r2SCAN+rVV10 gives PtC10N2H8Cl2F2 [P-1] an incompressibility of 14 GPa.
r2SCAN+U gives KMnF4 [P21/c] a slope of Eg versus pressure of -81.1 meV/GPa, a computed dE_g/d ln V of 3.38 eV, a computed rate of change of the minimum vertical gap with the natural logarithm of volume of 3.28 eV, a logarithmic volume derivative of the magnetic moment of 0.04 and an incompressibility K of 41.7 GPa.
DFT (r2SCAN) gives Ti6Sn2As [P-62m] a titanium 3d occupation number per atom of 3.0, an occupied Ti 3d band center relative to the Fermi level of -1.47 eV, a tin 5s occupation number per atom of 1.4, an occupied Sn 5s band center relative to the Fermi level of -8.17 eV, a tin 5p occupation number per atom of 3.2 and an occupied Sn 5p band center relative to the Fermi level of -2.93 eV.
r2SCAN+rVV10 predicts that C40H24N2Ni2O10 [P-1] has a G of 5.5 GPa, an elastic modulus of 14.8 GPa, a Poisson's ratio σ of 0.33, a crystal density of 1.53 g/cm3, an incompressibility K of 9.9 GPa and a universal anisotropic index of 13.
r2SCAN+rVV10 predicts that InTiTe2 [R3m] has a mean Bader atomic volume of indium of 27.7 Å3, a mean Bader atomic volume of titanium of 11.8 Å3 and a mean Bader atomic volume of tellurium of 35.3 Å3.
DFT (r2SCAN) predicts that TiAu6Al2 [Fmmm] has a resistivity × MFP, worst axis of 34.0 ×10⁻¹⁶ Ω m².
DFT (r2SCAN) gives CaLa5Al3 [P63/mcm] an average partial charge on calcium by Bader partitioning of 1.21 e, an average partial charge on lanthanum by Bader partitioning of 0.82 e and an average partial charge on aluminum by Bader partitioning of -1.77 e.
r2SCAN+rVV10 predicts that Tl2SnCl2F2 [I4/mmm] has an ab-plane hole mass of 0.31 m_e.